{"compound": "isolated Se⁰–Cd⁰ atom pair", "system": "lowest state found, referenced to the free atoms", "method": "scalar-relativistic CCSD(T)", "remark": "not checked against measurements", "potential energy of interaction with the atoms 1.4 Å apart [eV]": 29.12, "potential energy of interaction with the atoms 1.5 Å apart [eV]": 18.49, "potential energy of interaction with the atoms 1.6 Å apart [eV]": 11.48, "potential energy of interaction with the atoms 1.8 Å apart [eV]": 3.776, "potential energy of interaction with the atoms 2 Å apart [eV]": 0.558, "potential energy of interaction with the atoms 2.2 Å apart [eV]": -0.566}
{"compound": "vacuum-separated Hf₀.₅Zr₀.₅O₂ (-101) slab containing 8 cation layers and constructed from the monoclinic structure (space group P21/c)", "system": "interleaved Hf and Zr planes, both faces modified with 1 NH-for-O replacement(s) each per 35 Å² cell", "method": "one-shot HSE06 on r2SCAN+rVV10 orbitals and geometries", "remark": "not checked against measurements; sensitive to the arrangement of H; the k-mesh can miss a band edge", "ionization energy averaged over both surfaces [eV]": 6.25, "electron affinity averaged over both surfaces [eV]": 1.46, "calculated bandgap energy (counting any surface states) [eV]": 4.78}
{"compound": "gaseous Sn(guan)2", "system": "guan: N,N'-diisopropyl-2-dimethylamidoguanidinato", "method": "PBE0-D3(BJ)", "dipole moment of the molecule, μ [D]": 2.06, "HOMO energy level [eV]": -5.27, "calculated HOMO–LUMO gap [eV]": 4.99, "zero-point vibrational correction [kJ/mol]": 1523.2, "S°(298 K) [J/(mol K)]": 819, "harmonic wavenumber of the strongest infrared band [cm^-1]": 1543}
{"compound": "a-HfO₂ slab with 6.7 surface OH per nm²", "system": "reaction O-H* + MoOF4 → O-MoOF3* + HF, lateral cell area 1.19 nm², under 10 Pa of gas", "method": "transition-state theory on HSE06-D3(BJ)//r2SCAN+rVV10", "remark": "r2SCAN+rVV10 missed its lab check on sticking probabilities; one patch of a glass that a learned potential made; the products lie above the transition state; the saddle covers only part of the step", "log10 of the rate constant of the reverse reaction in s⁻¹ at 250 °C": 12.2, "log10 of the reaction probability per impingement at T = 250 °C": 0.0}
{"compound": "H2O adsorbed on bare β-Si3N4(0001)", "system": "coverage 0.67 per nm², intact", "method": "CCSD(T)-corrected RPA+rSE//r2SCAN+rVV10", "remark": "not checked against measurements; the search probably missed a loosely bound state; the surface is metastable, as it has a lower form; at best metastable, as a reacted form is lower in r2SCAN+rVV10", "adsorption energy, negative when adsorption is favourable [eV]": 1.25}
{"compound": "the gas-phase dissociative ionization e⁻ + RuF2(CO) → RuF(CO) + F⁺ + 2 e⁻", "method": "r2SCAN-D4//ωB97X-D3(BJ)", "remark": "not checked against measurements", "thermochemical reaction threshold ΔE(0 K) [eV]": 21.99}
{"compound": "the reaction cyclo[C(CHCH)CHCHCHCH]* → cyclo[C(CHC)CHCHCHCH]* + H* on Co(0001)", "method": "r2SCAN+rVV10//rev-vdW-DF2", "remark": "the same calculation in rev-vdW-DF2 missed its lab check; its magnetic state may differ from rev-vdW-DF2's", "energy barrier for the surface reaction from the adsorbed initial state [eV]": 0.62}
{"compound": "fluorinated ZnO(10-10) in the wurtzite structure, 11.9×10¹⁴ F/cm²", "system": "reaction ZnCl* + F* + HCl(g) → ZnCl2* + HF(g) at a top Zn atom (originally bonded to 4 F and 1 O), simulation cell with a 1.34 nm² cross-section parallel to the surface", "method": "ωB97M-V//r2SCAN+rVV10", "remark": "not checked against measurements; a state may be metastable; the surface is metastable, as it has a lower form", "reaction energy for uptake of the ligand [eV]": -0.44}
{"compound": "wurtzite-type GaN containing Si at 6.25% of cation sites and charge-balancing cation vacancies at 2.08% of cation sites", "system": "zero external stress, random alloy modelled by one Ga₄₄Si₃N₄₈ SQS", "method": "r2SCAN+rVV10", "remark": "not checked against measurements", "c-axis longitudinal speed of sound under open-circuit conditions [km/s]": 8.23}
{"compound": "the reaction Co(iPr-amd)2* + H* → Co(iPr-amd)* + HiPr-amd* on Co/Si-terminated CoSi(100)", "system": "HiPr-amd: N,N'-diisopropylacetamidine, iPr-amd: N,N'-diisopropylacetamidinate", "method": "harmonic transition-state theory on optB88-vdW//rev-vdW-DF2", "remark": "the same calculation in rev-vdW-DF2 missed its lab check on barriers; close to its periodic image, so may depend on the cell's size; the barrier may be far too high, as the path may not begin at the reactant's lowest pose", "log10 of the forward rate coefficient in s⁻¹ per surface site at 200 °C, for unit coverages of the reactants": 1.0, "log10 of the forward rate coefficient in s⁻¹ per surface site at 300 °C, for unit coverages of the reactants": 3.1, "log10 of the forward rate coefficient in s⁻¹ per surface site at 400 °C, for unit coverages of the reactants": 4.6, "common logarithm of the rate constant of the back reaction in s⁻¹ per site, at 300 °C and unit coverages": 0.1}
{"compound": "methylated amorphous SiO₂ with 2.8 Si-CH₃/nm² and 1.4 OH/nm² (model of SiOCH)", "system": "tricarbonyl(cycloheptatriene)molybdenum adsorbed, lateral cell area 1.45 nm², under 10 Pa of gas", "method": "transition-state theory on HSE06-D3(BJ)//r2SCAN+rVV10", "remark": "not checked against measurements; one patch of a glass that a learned potential made; the slab may have a lower form", "base-10 logarithm of the equilibrium fractional coverage of the intact adsorbate at 250 °C, without reactions": -6.7}
{"compound": "amorphous GaZnO_x (Ga/Zn = 1/5)", "system": "Zn atom (bonded to 4 O; to 3 O without the defect; 3.25 Å from the defect) at an O vacancy (charge +2; the missing O was bonded to 4 Zn; nearest metals Zn at 1.9 Å, Zn at 2.4 Å, Zn at 2.7 Å, Zn at 2.8 Å and Ga at 3.1 Å)", "method": "LAK on r2SCAN geometries", "remark": "such values missed their lab check; a learned potential made the glass; includes a lasting rearrangement of the glass", "C_Q (e²qQ/h) of ⁶⁷Zn [MHz]": 19.2}